Calculated properties

hexafluorobutadiene adsorbed on bare α-quartz SiO2(0001), closed by siloxane bridges, coverage 0.70 per nm², intact by r2SCAN+rVV10 -> adsorbate charge state from Bader charge analysis (net charge, electron gain negative) -0.01 e, vacuum-level change caused by the adsorbate 0.00 eV
Ti(CH3NCH2)(N(CH3)2)Cl2 adsorbed on Si/Ti-terminated C54-TiSi2(131) (axes a < b < c) by rev-vdW-DF2 -> sum of net atomic Bader charges over the adsorbate -1.19 e, adsorbate-induced work function change, one adsorbate per 1.11 nm² 0.27 eV, highest harmonic vibrational frequency of the adsorbate 3038 1/cm